Calculated properties

RbK2Tl3Br6 (C2/m)
functional: r²SCAN+rVV10
effective mass of holes at an angle of 24° to [10−1]: 1.9 mₑ
hole eff. mass (b direction): 3.3 mₑ
effective mass of holes at an angle of 18° to [101]: 4.7 mₑ

GaCu<sub>2</sub>BSe<sub>4</sub> (I-4, #82)
functional: DFT-r2SCAN
effective hole mass parallel to the ab plane: 0.89 mₑ
effective hole mass along the crystallographic c axis: 0.68 mₑ

C7H6N2S (P21/m)
functional: r²SCAN+rVV10
effective mass of holes at an angle of 3° to [10−1]: 2.6 mₑ
effective mass of holes at an angle of 25° to [101]: 9.6 mₑ
hole eff. mass (b direction): 12 mₑ

RaLa2ZnO5 (I4/mcm)
functional: DFT-r2SCAN
effective hole mass parallel to the ab plane: 1.5 mₑ
effective hole mass along the crystallographic c axis: 1.4 mₑ